Task: estimate the r2SCAN result for MoMn4B2P (I4/mcm).
Answer: ΔHf -0.35 eV per atom

Task: estimate the r2SCANh result for LiAl2NbO6 (R3).
Answer: ΔHf -3.01 eV per atom

Task: estimate the r2SCAN result for RhBiSb (P2₁/c).
Answer: ΔHf -0.37 eV per atom

Q: What does r2SCAN+U give for Fe₂OF₄ (C2/m)?
A: The ΔHf is -2.38 eV per atom.

Task: estimate the r2SCAN result for Zr₂NiZnB₂ (Amm2).
Answer: ΔHf -0.65 eV per atom

Q: What does r2SCAN give for Mg(BF₄)I (Cm)?
A: The ΔHf is -2.78 eV per atom.

Q: What does r2SCAN give for Pb₂BiSbO₆ (R-3)?
A: The ΔHf is -1.36 eV per atom.

Q: What does PBE give for NaLuO₂ (R-3m)?
A: The ΔHf is -2.78 eV per atom.

Q: What does r2SCAN+U give for K₆Ni₅Mn₆O₂₃ (P1)?
A: The ΔHf is -1.60 eV per atom.

Task: estimate the PBE result for LaNi₄Pd (Cmmm).
Answer: ΔHf -0.35 eV per atom

Task: estimate the r2SCAN0 result for Ba₃Sc₂O₅Cl₂ (I4/mmm).
Answer: ΔHf -3.43 eV per atom

Q: What does r2SCAN give for Sc₂Mg₃Ni₂ (Cmmm)?
A: The ΔHf is -0.27 eV per atom.

Task: estimate the r2SCAN result for K₂Na₂SiO₄ (P-1).
Answer: ΔHf -2.23 eV per atom

Task: estimate the r2SCAN result for LiMn₅N₄ (P-42m).
Answer: ΔHf -0.35 eV per atom

Q: What does PBE give for KRhPb₃ (Pm-3m)?
A: The ΔHf is 0.07 eV per atom.

Q: What does r2SCAN give for KCr₂SbO₆ (P6₃22)?
A: The ΔHf is -1.64 eV per atom.